{"compound": "In3Ga2AlP6", "space_group": "Cm", "method": "r2SCAN meta-GGA", "mean P-site bond distance (CN = 4) [Å]": 2.461}
{"compound": "In3GaAlP5", "space_group": "Cm", "method": "DFT (PBE)", "mean P-site bond distance (CN = 4) [Å]": 2.502}
{"compound": "InGa₂P₃", "space_group": "Cm, #8", "method": "DFT (PBE)", "mean P-site bond distance (CN = 4) [Å]": 2.452}
{"compound": "ordered In₀.₇₅Al₀.₂₅P", "space_group": "Pm, #6", "method": "r2SCAN meta-GGA", "mean P-site bond distance (CN = 4) [Å]": 2.509}
{"compound": "Ag₃PO₄", "space_group": "C2/c, #15", "method": "DFT (PBE)", "mean P-site bond distance (CN = 4) [Å]": 1.566}